Computed values

transition-state theory on optB88-vdW//r²SCAN+rVV10 gives HfCl4 adsorbed on a full inhibitor layer of dichlorodimethylsilane (bound by SiMe2Cl2 → SiC2H6* + 2 Cl*; 2.0 per nm²) on clean (110) facet of W (in-plane cell area 1.48 nm², pressure of the gas 10 Pa) (remark: not checked against measurements; the inhibitors move aside, over an unknown barrier; with estimated vibrations) a log10 of the equilibrium fractional coverage by the intact molecule at 250 °C, ignoring reactions of -3.7. transition-state theory on r²SCAN+rVV10 gives the etch step (*N)3Si(NH2) + HF(g) → (*N)3SiF + NH3(g) (HF replacing NH2) on a-Si3N4 surface at coverages of 4.3 nm⁻² for NH2 and 4.3 nm⁻² for NH (Si center with Si-N distances of 1.72, 1.75, 1.77 and 1.77 Å before reaction, 1.72 Å bond cleaved, 1.16 nm² simulation cell) (remark: this method missed its lab check on barriers; its edge-sharing tetrahedra may be unusually reactive; one patch of a glass that a learned potential made; one site of one small amorphous model; the surface is metastable, as it has a lower form) a base-10 logarithm of the reaction rate in s⁻¹ per unoccupied site, starting from the gaseous reactant at 1 Torr and 250 °C of 0.9, a base-10 logarithm of the reaction rate in s⁻¹ per unoccupied site, starting from the gaseous reactant at 1 Torr and 600 °C of 1.3, a base-10 logarithm of the first-order rate constant in s⁻¹ for reaction of the adsorbed reactant at 25 °C of -6.1, a base-10 logarithm of the first-order rate constant in s⁻¹ for reaction of the adsorbed reactant at 250 °C of 1.8 and a base-10 logarithm of the first-order rate constant in s⁻¹ for reaction of the adsorbed reactant at 600 °C of 5.9. rev-vdW-DF2 gives conversion of adsorbed cyclo[CCHCHCHCH] to adsorbed CHCHCHCCH on HfN(100) terminated by both Hf and N (remark: not checked against measurements; the program warned about an electronic state) a reaction energy relative to isolated adsorbed species, without coadsorbate interactions of 1.17 eV. optB88-vdW//rev-vdW-DF2 predicts that the reaction of Ir(acac)2* with H* to form Ir(acac)* and Hacac* on the Ir(211) surface (Hacac: acetylacetone (enol), acac: acetylacetonate) (remark: the same calculation in rev-vdW-DF2 missed its lab check; the path may rise further; a lower path, on which other bonds change too, may exist; the barrier may be far too high, as the path may not begin at the reactant's lowest pose; only an estimate, as no saddle converged) has a ΔE‡ from the separately adsorbed reactants of 2.01 eV. HSE06 predicts that the point defect Sc_In in ZnInGaO4 (No. 160) (ordered host, defect in charge state 0) has an on-site force constant of Sc along the softest direction of 8.7 eV/Å², an on-site force constant of Sc along the intermediate principal axis of 15.8 eV/Å² and a Sc self-force constant along the stiffest principal axis of 15.8 eV/Å². r2SCAN gives an O atom (bonded to 2 In and 1 Ga at 1.83 to 2.16 Å) in amorphous In-Ga-Zn oxide (In:Ga:Zn = 4:1:1) (defect-free, quenched sample 3) (remark: such values missed their lab check; a learned potential made the glass) an electric quadrupole coupling constant C_Q of the O-17 nucleus of 4.38 MHz and an asymmetry parameter of the nuclear quadrupole interaction of 0.48. harmonic transition-state theory on rev-vdW-DF2 gives the decomposition of adsorbed SiCl3N(C(CH3)(NCH3))(CH3) to adsorbed N,N'-dimethylacetamidinate and adsorbed SiCl3 over the Ni/Si-terminated (111) surface of NiSi (Me-amd: N,N'-dimethylacetamidinate) (remark: this method missed its lab check on barriers; a lower, chelated state may have been missed; only an estimate, as no saddle converged) a decadic logarithm of the forward rate coefficient in s⁻¹ at 200 °C of 6.3, a decadic logarithm of the forward rate coefficient in s⁻¹ at 300 °C of 7.6 and a decadic logarithm of the forward rate coefficient in s⁻¹ at 400 °C of 8.5. HSE06 ΔSCF on r²SCAN geometries predicts that a Ga atom (neighbours O at 1.79, 1.83, 1.88 and 1.90 Å; nearest metal In at 2.91 Å) in amorphous multicomponent oxide with In, Ga and Zn cations in a mole ratio of 1:2:1 (no defects, quench #3) (remark: not checked against measurements; a learned potential made the glass) has a Ga 2p XPS binding energy shift vs. the mean over Ga atoms in the defect-free film of -0.02 eV. ωB97M-V/SMD//B3LYP-D4 with no outer waters gives [Sn(C2H3N3)(OH)(H2O)2]+ in aqueous media (distorted seesaw, singlet, ligand bound by 1 ring N, protonated at ring N; ligand, in any protonation state: 1,2,4-triazole) a Wiberg bond order between tin and the coordinated ring nitrogen of 0.39, a Wiberg bond order of the Sn–hydroxide bond of 0.65, a min. Sn–O(aqua) Wiberg bond order (WBO) of 0.23 and a greatest Sn–O_w Wiberg index among the water ligands of 0.24. ωB97M-V//PBE0-D3(BJ) gives the gas-phase reaction CdBr2 → CdBr + Br an enthalpy of bond dissociation at 298 K of 332.4 kJ/mol, a reaction free energy at 298 K and 1 bar of 291 kJ/mol, a reaction free energy at 500 K and 1 bar of 262 kJ/mol and a reaction free energy at 700 K and 1 bar of 232 kJ/mol. HSE06 predicts that the point defect Cu_i in baddeleyite-type HfO2 (charge 0, spin 1/2, about C1 symmetry, nucleus: O with 4 Hf at 2.12 to 2.30 Å, 2.86 Å from the atom with the most spin) (remark: this charge is never the stable one) has a smallest-magnitude principal value of the ¹⁷O hyperfine tensor of -7.12 MHz, a ¹⁷O principal hyperfine coupling constant (middle by magnitude) of -7.30 MHz, a largest-magnitude principal value of the ¹⁷O hyperfine tensor of -30.3 MHz and an A_iso^core(¹⁷O) of 5.70 MHz. r²SCAN-D4/SMD//B3LYP-D4 gives Si–Si scission by HF2⁻(aq) at SiF-Si in the Si(100) cluster model (dimer backbond, H-terminated Si9 cage) (with 3 extra explicit water molecules and 1 M etchant, via an associative route) (remark: this method missed its lab check; in ωB97M-V/SMD it lies below a neighboring minimum, so is no barrier from that side) a ΔG_TS4 relative to the sum of the isolated reactants (transfer of 2 H, T = 25 °C) of 37.4 kJ/mol. r2SCAN gives an O atom (neighbours Ga at 1.86 Å (which has 4 O), Ga at 2.06 Å (4 O), In at 2.18 Å (6 O), In at 2.33 Å (6 O); 2.35 Å from the defect) at an O vacancy (charge 0; the missing O was bonded to 1 In and 2 Ga; nearest metals Ga at 1.6 Å, In at 1.7 Å, Ga at 2.4 Å, Zn at 2.6 Å and In at 3.4 Å) in amorphous In-Ga-Zn oxide (In:Ga:Zn = 3:1:1) (remark: such values missed their lab check; a learned potential made the glass) an electric quadrupole coupling constant C_Q of the O-17 nucleus of -2.15 MHz and an asymmetry parameter of the nuclear quadrupole interaction of 0.59. scalar-relativistic r²SCAN gives the Cr–Ru pair (neutral atoms, isolated) (lowest-energy state found, separate α and β spatial orbitals) an expectation value of the total spin-squared operator S² at r = 2 Å of 3.78. rev-vdW-DF2 predicts that Al in place of one Sc atom 4.9 Å below the Al/Sc-terminated Al3Sc(111) surface (remark: this method missed its lab check on pure metals) has a substitution energy E_sub (Al on the Sc site, elemental solid reference states) of 2.64 eV. HSE06 on r²SCAN geometries predicts that Ti_Ga at the (0001) I1 stacking fault in GaN (No. 186) (charge state +1) (remark: not checked against measurements) has a dopant segregation energy at the site closest to the fault plane, taken from the side of the polar fault with the lower dopant energy, negative values meaning segregation is favored of 0.031 eV and a minimum segregation energy over sites near the planar fault, for the side of the polar fault on which the defect has the lower energy, negative if bound to the fault of 0.001 eV.